Calculated properties

At the r2SCAN level, the (1 1 0) surface plane of Al5NiPt2Ru2 in P4/mmm (6.4 Å film) (remark: doubtful) shows a N(E) within ~0.2 eV of EF of 0.392 states/eV per atom.